Task: estimate the rev-vdW-DF2 result for nitrogen ingress at the (100) face of iridium (1.7 nitrogen atoms nm⁻², surface to subsurface (depth ≤ 2.15 Å), most stable site in each region) (remark: the real surface reconstructs, unlike this one; rough, as the saddle is mainly a motion of other atoms).
Answer: ZPE-corrected barrier minus uncorrected barrier 0.01 eV and pre-exp. factor (300 °C) 3.2e+12 s⁻¹

Q: What does rev-vdW-DF2 give for hydrogen ingress at the (110) face of tungsten (most weakly bound H adatom at a coverage of 15.8 atoms/nm² (9 per cell), the rest remaining adsorbed, from its most stable surface site to its most stable subsurface site within 2.15 Å of the surface) (remark: not checked against measurements; rough, as the saddle is mainly a motion of other atoms; the saddle leads to a state with another adatom moved)?
A: The ZPE-corrected barrier minus uncorrected barrier is -0.01 eV and the pre-exp. factor (300 °C) is 9.7e+12 s⁻¹.